We ran DFT (PBE) on the (1 1 0) face of ordered KCl₀.₅Br₀.₅ (space group P4/mmm) (13.1 Å film) and found that its electron affinity χ is 1.52 eV.

We ran r2SCAN meta-GGA on the (101̄0) face of Li₃LaBi₂ (space group P3̄m1) (16.2 Å film) and found that its electron affinity χ is 3.53 eV.

We ran revPBE+D3(BJ) on the (112̄0) face of ordered In₀.₅Al₀.₅N (space group P3m1) (6.7 Å film) and found that its VBM depth below vacuum is 5.37 eV.

When the (0 0 1) face of rutile GeO₂ (space group P4₂/mnm) (4.3 Å film) is calculated with r2SCAN meta-GGA, the electron affinity χ is 6.06 eV.

We ran PBE+D3(BJ) on Janus SnSSe (space group P3m1) and found that its average electron effective mass is 0.32 mₑ.

When the (0 0 1) face of ZrTi₂N₃ (space group Immm) (9.3 Å film) is calculated with r2SCAN meta-GGA, the E_surf is 3.00 J/m2.

When Al substituting for Ge (site 3 of 3) in Ge3Si3N8 (space group Pm) (1 in 6) is calculated with PET-OMat-S (machine-learned potential), the substitution energy E_sub is -1.56 eV.

When niobium on the molybdenum site (Nb(Mo)) (site 3 of 3) in Ta₃Mo₃Al₂C₄ (space group P3m1) (16.7% Nb) is calculated with SCAN, the near-Fermi-level density of states (DOS, window half-width ≈ 0.4 eV) is 0.381 states/eV per atom.